Computed values

- a-InGaZnO (In:Ga:Zn = 1:3:6), Zn atom (bonded to 4 O; 3.62 Å from the defect) at an O vacancy holding one H (charge +1; as H on metal; the missing O was bonded to 2 Ga and 1 Zn; nearest metals Ga at 1.8 Å, Zn at 2.3 Å, Ga at 2.3 Å, Zn at 3.1 Å and Ga at 3.1 Å): r2SCAN meta-GGA (remark: not checked against measurements; a learned potential made the glass; without the cell's charged background, about 0.2 eV higher per unit of positive charge; with the core hole its sign may differ) initial-state Zn 1s binding-energy shift (relative to its element's mean in the defect-free film) -0.07 eV, initial-state Zn 1s binding-energy shift (relative to the same atom without the defect) 0.03 eV
- a-InGaZnO (In:Ga:Zn = 5:1:6), Zn atom (bonded to 4 O; 3.82 Å from the defect) at an O vacancy holding two H (charge +2; as one H on metal and a hydroxyl; the missing O was bonded to 3 In; nearest metals In at 2.0 Å, In at 2.3 Å, In at 2.6 Å, In at 2.9 Å and In at 3.3 Å): r2SCAN meta-GGA (remark: not checked against measurements; a learned potential made the glass; without the cell's charged background, about 0.2 eV higher per unit of positive charge; with the core hole its sign may differ) initial-state Zn 1s binding-energy shift (relative to its element's mean in the defect-free film) 0.06 eV, initial-state Zn 1s binding-energy shift (relative to the same atom without the defect) 0.03 eV